Calculations on CuZn2AlS4 (I-42m, tetragonal) with PBEsol yield an effective mass of electrons of 0.19 m0.
With rVV10, we obtain for ScBi2AsSe4Te2 (Cm) an effective mass of electrons of 0.29 m0.
With LDA, we obtain for Cd2Zn2Se3Te (Cm, monoclinic) an effective mass of electrons of 0.05 m0.
With PBEsol, we obtain for Na3As (Pm-3m, cubic) (remark: doubtful: the gap is so narrow that the bands may be inverted) an effective mass of electrons of 0.15 m0.
Calculations on PbAl2O4 (P6_322, hexagonal) with MS2 yield an effective mass of electrons of 0.91 m0.
Calculations on AgCuAl2Te4 (I-42m, tetragonal) with PBEsol yield an effective mass of electrons of 0.09 m0.
With PBEsol+D3, we obtain for LiInS2 (R-3m, rhombohedral) an effective mass of electrons of 0.45 m0.
Calculations on CuAu-ordered Ga0.5Al0.5N (P-4m2, tetragonal) (at 16 GPa) with LDA yield an effective mass of electrons of 0.37 m0.
Calculations on Cd3ZnS3Se (R3m, rhombohedral) with GLLB-SC yield an effective mass of electrons of 0.15 m0.
Calculations on MgPb3SnTe5 (R3m) with HSE06 yield an effective mass of electrons of 0.15 m0.
Calculations on KTiO3 (C2/m, monoclinic) with r²SCAN-L (remark: doubtful) yield an effective mass of electrons of 1.45 m0.
With rSCAN, we obtain for Cs2HfF6 (Fm-3m, cubic) an effective mass of electrons of 0.51 m0.